{"formula": "Hf3Nb5C5N3", "sg": "Amm2, #38", "xc": "SCAN", "electronic DOS in a window of about ±0.4 eV centered on the Fermi energy [states/eV per atom]": 0.286}
{"formula": "InGaPSb", "sg": "R3m", "case": "Cd substituting for Ga, 25% Cd", "xc": "PBEsol+D3(BJ)", "electronic DOS in a window of about ±0.4 eV centered on the Fermi energy [states/eV per atom]": 0.165}
{"formula": "SnSi5C4Ge2", "sg": "P3m1", "case": "Ga substituting for Si (site 3 of 5), 5% Ga", "xc": "DFT (PBE)", "electronic DOS in a window of about ±0.4 eV centered on the Fermi energy [states/eV per atom]": 0.120}
{"formula": "Ba2NbRuO6", "sg": "Fm-3m, #225", "xc": "DFT (PBEsol)", "electronic DOS in a window of about ±0.4 eV centered on the Fermi energy [states/eV per atom]": 0.308, "spin polarization near E_F [%]": -55.22, "largest local spin magnetic moment μ_spin [Bohr magnetons]": 0.692}
{"formula": "AlB2-type hafnium diboride", "sg": "P6/mmm, #191", "xc": "LAK", "electronic DOS in a window of about ±0.4 eV centered on the Fermi energy [states/eV per atom]": 0.094}
{"formula": "Mn (manganese metal)", "sg": "Fm-3m, #225", "xc": "DFT (PBEsol)", "electronic DOS in a window of about ±0.4 eV centered on the Fermi energy [states/eV per atom]": 1.431, "shear modulus (VRH average) [GPa]": 140.0, "Young's modulus (Voigt–Reuss–Hill average) [GPa]": 365.1, "elastic stiffness c11 [GPa]": 431.1, "elastic stiffness c12 [GPa]": 250.7, "elastic stiffness c44 [GPa]": 187.9, "measured": "Mn (I-43m): shear modulus = 80 GPa; Mn (cubic): Young's modulus = 198 GPa"}
{"formula": "ZrRuP (zirconium ruthenium phosphide)", "sg": "Pnma, #62", "case": "Hf-on-Zr substitution, dopant: Hf, 25%", "xc": "DFT (PBE)", "electronic DOS in a window of about ±0.4 eV centered on the Fermi energy [states/eV per atom]": 0.544}
{"formula": "Co6Fe4NiPt", "sg": "Fmm2", "xc": "PW91", "electronic DOS in a window of about ±0.4 eV centered on the Fermi energy [states/eV per atom]": 1.053, "spin polarization near E_F [%]": -55.52, "largest local spin magnetic moment μ_spin [Bohr magnetons]": 2.628}
{"formula": "V6O7F5", "sg": "Amm2, #38", "case": "neutral C interstitial defect, 36-atom supercell", "xc": "DFT (PBEsol)", "electronic DOS in a window of about ±0.4 eV centered on the Fermi energy [states/eV per atom]": 0.502, "spin polarization near E_F [%]": 89.60, "total magnetic moment per cell [Bohr magnetons]": 20, "largest local spin magnetic moment μ_spin [Bohr magnetons]": 1.564}
{"formula": "Heusler LiAg2Sn", "case": "Cd-on-Ag substitution, dopant: Cd, 25%", "xc": "r2SCAN meta-GGA", "electronic DOS in a window of about ±0.4 eV centered on the Fermi energy [states/eV per atom]": 0.203}
{"formula": "ThOs2Si2", "sg": "I4/mmm, #139", "case": "Co-on-Os substitution, 1 in every 10 substituted", "xc": "r2SCAN meta-GGA", "electronic DOS in a window of about ±0.4 eV centered on the Fermi energy [states/eV per atom]": 0.430}
{"formula": "TaNbN2", "sg": "P-6, #174", "xc": "DFT (PBEsol)", "electronic DOS in a window of about ±0.4 eV centered on the Fermi energy [states/eV per atom]": 0.118}
{"formula": "Ti2CTe2", "sg": "Fmmm", "xc": "optB88-vdW", "electronic DOS in a window of about ±0.4 eV centered on the Fermi energy [states/eV per atom]": 0.653}
{"formula": "TiTaCN", "sg": "R3m, #160", "case": "P-on-N substitution, dopant: P, 25%", "xc": "DFT (PBE)", "electronic DOS in a window of about ±0.4 eV centered on the Fermi energy [states/eV per atom]": 0.332}
{"formula": "Li7ZnSi4", "sg": "R3m", "case": "close pair", "xc": "DFT-LDA", "electronic DOS in a window of about ±0.4 eV centered on the Fermi energy [states/eV per atom]": 0.197}
{"formula": "Mo3NbS4Se4", "sg": "P3m1", "xc": "DFT-LDA", "electronic DOS in a window of about ±0.4 eV centered on the Fermi energy [states/eV per atom]": 0.210}
{"formula": "MnCoO2", "sg": "P-3m1", "xc": "DFT (PBEsol)", "electronic DOS in a window of about ±0.4 eV centered on the Fermi energy [states/eV per atom]": 0.765, "spin polarization near E_F [%]": -68.80, "largest local spin magnetic moment μ_spin [Bohr magnetons]": 2.044}
{"formula": "CuPt-ordered Ga2AsSb", "sg": "R3m, #160", "xc": "BLYP", "electronic DOS in a window of about ±0.4 eV centered on the Fermi energy [states/eV per atom]": 0.046}
{"formula": "Pt3S2Se4", "sg": "P-3m1", "case": "Sn substituting for Pt (next to 6 Se), 1 in 12", "xc": "GFN1-xTB (tight binding)", "electronic DOS in a window of about ±0.4 eV centered on the Fermi energy [states/eV per atom]": 0.295}
{"formula": "TiPtSe2Te2", "sg": "Pm", "xc": "rev-vdW-DF2", "electronic DOS in a window of about ±0.4 eV centered on the Fermi energy [states/eV per atom]": 0.271}
{"formula": "FeAl2B6", "sg": "C2/m, #12", "case": "neutral B antisite on the Al site, 27-atom supercell", "xc": "DFT (PBEsol)", "electronic DOS in a window of about ±0.4 eV centered on the Fermi energy [states/eV per atom]": 0.271, "spin polarization near E_F [%]": -19.26, "largest local spin magnetic moment μ_spin [Bohr magnetons]": 1.798}
{"formula": "CdZnO2", "sg": "P4/mmm, #123", "xc": "DFT (PBEsol)", "remark": "doubtful", "electronic DOS in a window of about ±0.4 eV centered on the Fermi energy [states/eV per atom]": 0.044}
{"formula": "Ru2Cl3Br3", "sg": "Amm2, #38", "xc": "r2SCAN meta-GGA", "remark": "doubtful", "electronic DOS in a window of about ±0.4 eV centered on the Fermi energy [states/eV per atom]": 0.575}
{"formula": "BaAg2As2", "sg": "I4/mmm, #139", "xc": "DFT (PBE)", "electronic DOS in a window of about ±0.4 eV centered on the Fermi energy [states/eV per atom]": 0.353}